| compound | system | method | remark | molecular adsorption energy, E(surface + molecule) − E(surface) − E(molecule) [eV] |
|---|---|---|---|---|
| clean Ru(0001) surface | RuO4 adsorbed on a full inhibitor layer of bis(dimethylamino)dimethylsilane (bound by SiMe2(NMe2)2 → SiC6H17N2* + ½ H2; 1.9 per nm²), less one molecule per cell,, in-plane cell area 1.57 nm² | optB88-vdW//r2SCAN+rVV10 | not checked against measurements | -4.46 |
| clean Cu(111) surface | dichlorobis(cyclopentadienyl)hafnium adsorbed on a full inhibitor layer of butanethiol (bound by BuSH → C4H9S* + ½ H2; 6.1 per nm²), less one molecule per cell,, in-plane cell area 1.48 nm² | r2SCAN+rVV10 | not checked against measurements | -0.63 |
| bare W(110) | bis(tert-butylimido)bis(dimethylamido)molybdenum adsorbed on a full inhibitor layer of pyridine (bound by pyridine → C5H4N* + ½ H2; 4.7 per nm²), less one molecule per cell,, 1.48 nm² cell | r2SCAN+rVV10 | not checked against measurements | -1.23 |
| wurtzite CoO(0001) with 5.7 bridging OH per nm² (a model of cobalt's native oxide) | MoOF4 adsorbed, 1.40 nm² cell | r2SCAN+rVV10 | not checked against measurements; includes a rearrangement of the surface | -2.86 |